| Formula | Symmetry | System | Functional | Result |
|---|---|---|---|---|
| SrFeCO<sub>2</sub> | P4/mmm, tetragonal | - | SevenNet-l3i5 (machine-learned potential) | VRH shear modulus G 36.73 GPa; isotropic Young's modulus in the Voigt–Reuss–Hill (VRH) scheme 102.0 GPa; c<sub>11</sub> 167.8 GPa; c<sub>12</sub> 166.6 GPa; c<sub>13</sub> 80.00 GPa; c<sub>33</sub> 400.5 GPa |
| SnGe<sub>5</sub>Te<sub>6</sub> | Pm, monoclinic | - | PET-MAD-S 1.6 (machine-learned potential) | VRH shear modulus G 20.50 GPa; isotropic Young's modulus in the Voigt–Reuss–Hill (VRH) scheme 49.28 GPa |
| CoNi<sub>5</sub>Cu<sub>2</sub>Al<sub>8</sub> | Cmmm, orthorhombic | - | PET-OMat-S (machine-learned potential) | VRH shear modulus G 68.04 GPa; isotropic Young's modulus in the Voigt–Reuss–Hill (VRH) scheme 177.2 GPa; ν (Hill average) 0.302; isotropic aggregate V<sub>P</sub> 6.381 km/s; shear sound speed (polycrystalline) 3.396 km/s; Debye characteristic temperature from elastic data 490.3 K |
| LuBiAl<sub>2</sub>O<sub>6</sub> | Fm-3m, cubic | - | PBEsol | VRH shear modulus G 136.3 GPa; isotropic Young's modulus in the Voigt–Reuss–Hill (VRH) scheme 337.1 GPa; c<sub>11</sub> 377.9 GPa; c<sub>12</sub> 130.6 GPa; c<sub>44</sub> 145.6 GPa |
| TaRu2Al | P4/mmm | - | PET-OMat-S (machine-learned potential) | VRH shear modulus G 111.5 GPa; isotropic Young's modulus in the Voigt–Reuss–Hill (VRH) scheme 286.0 GPa; c<sub>11</sub> 360.0 GPa; c<sub>12</sub> 165.2 GPa; c<sub>13</sub> 132.3 GPa; c<sub>33</sub> 395.2 GPa |
| ErCuNiSi<sub>2</sub> | I-4m2, tetragonal | - | MACE-MPA-0 (machine-learned potential) | VRH shear modulus G 66.98 GPa; isotropic Young's modulus in the Voigt–Reuss–Hill (VRH) scheme 170.3 GPa; c<sub>11</sub> 202.3 GPa; c<sub>12</sub> 60.28 GPa; c<sub>13</sub> 97.09 GPa; c<sub>33</sub> 208.0 GPa |
| VFeSb | F-43m, cubic | at the lattice parameters of NbFeSb | PET-OMat-S (machine-learned potential) | VRH shear modulus G 42.95 GPa; isotropic Young's modulus in the Voigt–Reuss–Hill (VRH) scheme 112.7 GPa; c<sub>11</sub> 203.6 GPa; c<sub>12</sub> 47.64 GPa; c<sub>44</sub> 28.15 GPa; ν (Hill average) 0.311 |
| MgHgSeTe | R3m, rhombohedral | - | PBEsol | VRH shear modulus G 13.60 GPa; isotropic Young's modulus in the Voigt–Reuss–Hill (VRH) scheme 36.84 GPa; c<sub>11</sub> 69.33 GPa; c<sub>12</sub> 35.78 GPa; c<sub>13</sub> 27.50 GPa |
| LuScAl<sub>2</sub>O<sub>6</sub> | P4/mmm, tetragonal | - | SevenNet-0 (machine-learned potential) | VRH shear modulus G 104.2 GPa; isotropic Young's modulus in the Voigt–Reuss–Hill (VRH) scheme 270.1 GPa; c<sub>11</sub> 407.5 GPa; c<sub>12</sub> 127.9 GPa; c<sub>13</sub> 126.6 GPa; c<sub>33</sub> 405.4 GPa |
| Y<sub>2</sub>Al<sub>5</sub>In | I4/mmm, tetragonal | - | MACE-MPA-0 (machine-learned potential) | VRH shear modulus G 50.35 GPa; isotropic Young's modulus in the Voigt–Reuss–Hill (VRH) scheme 121.1 GPa; c<sub>11</sub> 139.6 GPa; c<sub>12</sub> 24.14 GPa; c<sub>13</sub> 40.35 GPa; c<sub>33</sub> 121.8 GPa |
| Ga<sub>5</sub>NP<sub>2</sub>As<sub>2</sub> | R3m, rhombohedral | - | PET-MAD-S 1.6 (machine-learned potential) | VRH shear modulus G 45.84 GPa; isotropic Young's modulus in the Voigt–Reuss–Hill (VRH) scheme 116.1 GPa; c<sub>11</sub> 141.7 GPa; c<sub>12</sub> 61.38 GPa; c<sub>13</sub> 38.66 GPa; c<sub>33</sub> 183.7 GPa |
| CdZn<sub>6</sub>O<sub>7</sub> | Imm2, orthorhombic | - | MACE-MPA-0 (machine-learned potential) | VRH shear modulus G 36.56 GPa; isotropic Young's modulus in the Voigt–Reuss–Hill (VRH) scheme 99.58 GPa |